CeNiBC (P4/nmm); the free ion's multiplets; free-ion μ_eff of the f ion at 300 K 2.6 μB
NpOsB4 (Cmmm); the free ion's multiplets; free-ion μ_eff of the f ion at 300 K 2.9 μB
UAs2 (P4/nmm); the free ion's multiplets; free-ion μ_eff of the f ion at 300 K 3.7 μB
UOSe (P4/nmm); the free ion's multiplets; free-ion μ_eff of the f ion at 300 K 3.7 μB
EuPd3 (Pm-3m); the free ion's multiplets; free-ion μ_eff of the f ion at 300 K 3.1 μB
UScSi (P4/nmm); the free ion's multiplets; free-ion μ_eff of the f ion at 300 K 3.8 μB